When the B2 NiGa (111) surface (terminated by Ni over Ga) is calculated with r2SCAN meta-GGA, the work function is 4.55 eV.

We ran r2SCAN meta-GGA on the (100) surface of Na4Si23 in Pm-3n (ending in 2 Si over 4 Si) and found that its work function is 4.15 eV.

We ran r2SCAN meta-GGA on the La2RuPd3Ge4 (001) surface in P-4m2, No. 115 (terminated by half a layer of La over Ge) and found that its work function is 2.22 eV.

We ran r2SCAN meta-GGA on the (011) surface of MoMn2B4 in Immm (ending in Mn over B) and found that its work function is 4.08 eV.

When the ThRhSn (11-21) surface in P-62m, No. 189 (terminated by RhSn over Th) is calculated with r2SCAN meta-GGA, the work function is 3.97 eV.

We ran r2SCAN meta-GGA on the V4CP2 (11-20) surface in P-62m, No. 189 (terminated by 2 V over 3 P) and found that its work function is 4.48 eV.

We ran r2SCAN meta-GGA on the ZrMn4Al8 (101) surface in I4/mmm, No. 139 (terminated by half a layer of Al over ZrMn2Al2) and found that its work function is 4.23 eV.

When the delta-Pd2Al3 (0001) surface (terminated by Al over Pd) is calculated with r2SCAN meta-GGA, the work function is 4.38 eV.

We ran r2SCAN meta-GGA on the ordered BeSn0.5Si0.5P2 (101) surface in I-4, No. 82 (terminated by P over Be and P) and found that its work function is 5.45 eV.

We ran r2SCAN meta-GGA on the CaNiAl9 (0001) surface in P63/mmc, No. 194 (terminated by 3 Al over 3 Al) and found that its work function is 4.30 eV.

When the TbCoC2 (011) surface in Amm2, No. 38 (terminated by half a layer of Tb over Co) is calculated with r2SCAN meta-GGA, the work function is 2.48 eV.

When the La3Co2Sn7 (001) surface in Cmmm, No. 65 (terminated by La2Sn3 over LaCo2Sn4) is calculated with r2SCAN meta-GGA, the work function is 3.53 eV.

When the LaRh3Si2 (0001) surface in P6/mmm, No. 191 (terminated by 3 Rh over LaSi2) is calculated with r2SCAN meta-GGA, the work function is 4.66 eV.

We ran r2SCAN meta-GGA on the Fe3GaGe2 (10-11) surface in P6/mmm, No. 191 (terminated by Ge over FeGa) and found that its work function is 4.77 eV.

We ran r2SCAN+rVV10 on the BiInTe2 (01-12) surface in R3m, No. 160 (terminated by In over Te) and found that its work function is 3.70 eV.

We ran r2SCAN meta-GGA on the (001) surface of CrO2 in Pnma (ending in 2 O over Cr) and found that its work function is 6.67 eV.